Calculated properties

Q: What does PBEsol+DMFT give for Ti<sub>3</sub>Ge (space group Pm-3n, #223)?
A: The long-time d-shell moment in the paramagnet (maximum over sites) is 0.261 μB, the largest instantaneous d-shell magnetic moment is 1.668 μB and the quasiparticle mass renormalisation is 1.274.